{"compound": "the aqueous cleavage of the Si-C bond of Si(CH2SiH3)F2-CH2SiH3 (a cluster model of SiC or SiCO) by HF", "system": "3 further explicit waters, etchant at 1 mol/L, associative path", "method": "ωB97M-V/SMD//B3LYP-D4", "remark": "this method missed its lab check", "ΔE‡_elec(gas) contribution to ΔG‡ (25 °C) [kJ mol⁻¹]": 118.2, "implicit solvation contribution to the free energy barrier at 25 °C [kJ mol⁻¹]": -15.5, "zero-point component ΔE_ZPE of the Gibbs activation energy at 25 °C [kJ mol⁻¹]": 0.5, "thermal enthalpy term ΔH‡_therm of the Gibbs energy of activation at 25 °C [kJ mol⁻¹]": -0.8, "-TΔS term in the Gibbs free energy barrier at 25 °C [kJ mol⁻¹]": 54.3}
{"compound": "cleavage of the Si–C bond in SiF3-CH3, a molecular model of low-k organosilicate glass, by the OH⁻ ion in water", "system": "4 further explicit waters, etchant at 1 mol/L, associative path", "method": "ωB97M-V/SMD//B3LYP-D4", "remark": "this method missed its lab check", "ΔE‡_elec(gas) contribution to ΔG‡ (25 °C) [kJ mol⁻¹]": 190.1, "implicit solvation contribution to the free energy barrier at 25 °C [kJ mol⁻¹]": -36.0, "zero-point component ΔE_ZPE of the Gibbs activation energy at 25 °C [kJ mol⁻¹]": -16.7, "thermal enthalpy term ΔH‡_therm of the Gibbs energy of activation at 25 °C [kJ mol⁻¹]": 0.1, "-TΔS term in the Gibbs free energy barrier at 25 °C [kJ mol⁻¹]": -0.6}